First-principles data

ordered Ge0.125Si0.875 (space group R-3m, No. 166), ε_biax = +0.8% in the (0001) plane by SevenNet-l3i5 (machine-learned potential) → energy relative to the unstrained cell 1.071 meV/atom, mean in-plane stress, positive in tension 0.903 GPa
BrCl5Rb2Ti (space group I4mm, No. 107), under uniaxial strain of +2.25% in the [110] direction by PBEsol → energy relative to the unstrained cell 0.573 meV/atom, uniaxial stress, positive in tension 0.306 GPa
Bi2Ge3O9 (space group P6_3/m, No. 176), ε_biax = +1.5% in the (0001) plane by PBEsol → energy relative to the unstrained cell 1.709 meV/atom, mean in-plane stress, positive in tension 1.445 GPa
Li4OBr2 (space group I4/mmm), +2% biaxial strain in the (110) plane, other dimensions held by AM05 → energy relative to the unstrained cell 2.991 meV/atom, mean in-plane stress, positive in tension 1.492 GPa